DFT results

| Formula | Symmetry | System | Theory | Remark | Surface energy [J/m2] | experimental value |
|---|---|---|---|---|---|---|
| CaPdAuGa2 (1 0 0) | P4/nmm, #129 | 8.4-Å-thick slab | r2SCAN+rVV10 | - | 1.26 | - |
| CoAgAl2 (1 0 0) | I-4m2, #119 | 7.3-Å-thick slab | DFT-LDA | doubtful: it includes the strain energy of another functional's geometry | 1.72 | - |
| AuO | P21/c | (110) surface, 10.9 Å film | SevenNet-l3i5 (machine-learned potential) | - | 0.64 | - |
| Cs2Ni3S4 | Fmmm | (110) surface, 7.6 Å film | PET-OMat-S (machine-learned potential) | - | 0.66 | - |
| NbMoN (1 0 0) | P4/nmm, #129 | 6.1-Å-thick slab | PET-OMat-S (machine-learned potential) | - | 2.58 | - |
| Sc2InSe (11-20) | R-3m, #166 | 3.6-Å-thick slab | HSE06 hybrid DFT | doubtful: it includes the strain energy of another functional's geometry | 1.05 | - |
| half-Heusler TiRhSb (1 1 0) | - | 4.3-Å-thick slab | BEEF-vdW | - | 1.41 | - |
| MgCd3STe3 (11-20) | R3m, #160 | 8.9-Å-thick slab | r2SCAN+SOC | doubtful: it includes the strain energy of another functional's geometry | 0.27 | - |
| LaPdSb2 | P4/nmm | (100) surface, 6.7 Å film | DFT (PBEsol) | - | 0.96 | - |
| Au3Cu2 (1 1 0) | I4/mmm, #139 | 4.0-Å-thick slab | MACE-MPA-0 (machine-learned potential) | - | 0.96 | Cu0.4Au0.6 (alloy): mean surface energy 0.91 J/m² (1123 K) |
| Mn2Sn3O8 (1 0 0) | C2/m, #12 | 10.0-Å-thick slab | r2SCAN meta-GGA | - | 0.50 | - |
| Mg6IrPd2 | P-3m1 | (10-10) surface, 7.9 Å film | r2SCAN+SOC | - | 1.17 | - |
| double perovskite Ca2AlTaO6 (0 1 0) | - | 5.4-Å-thick slab | DFT (PBEsol) | - | 1.28 | - |
| HfCu2 (11-20) | P6/mmm, #191 | 6.3-Å-thick slab | DFT (PBEsol) | - | 2.24 | - |
| PdAl3 (1 0 0) | Pnma, #62 | 10.1-Å-thick slab | HSE06 hybrid DFT | doubtful: it includes the strain energy of another functional's geometry | 1.42 | - |
| Mg2PtSn | P63/mmc | (0001) surface, 16.9 Å film | DFT-LDA | doubtful: it includes the strain energy of another functional's geometry | 1.02 | - |
| Ir2Rh (0 0 1) | Immm, #71 | 4.0-Å-thick slab | optB86b-vdW | doubtful: it includes the strain energy of another functional's geometry | 3.42 | - |
| BaZnAlSi2 (1 0 0) | I-4m2, #119 | 6.7-Å-thick slab | r2SCAN meta-GGA | - | 0.72 | - |
| Si2C | I41/amd | (110) surface, 6.9 Å film | DFT (PBEsol) | doubtful: the reference from which the result counts may be unsound | 2.03 | - |
| Nb2Ir2In (1 0 0) | P4/mbm, #127 | 11.5-Å-thick slab | rev-vdW-DF2 | doubtful: it includes the strain energy of another functional's geometry | 2.49 | - |
| PtNi5 | P4/mmm | (101) surface, 12.5 Å film | r2SCAN meta-GGA | - | 2.11 | - |
| WRu2Zn (1 1 0) | Fm-3m, #225 | 4.3-Å-thick slab | HSE06 hybrid DFT | doubtful: it includes the strain energy of another functional's geometry | 2.66 | - |
| Ti2IrO5 (1 0 0) | C2/m, #12 | 9.6-Å-thick slab | vdW-DF2 | doubtful: it includes the strain energy of another functional's geometry | 0.51 | - |
| BaCuSn2 (0 0 1) | Cmcm, #63 | 9.2-Å-thick slab | PET-OMAD-S (machine-learned potential) | - | 0.68 | - |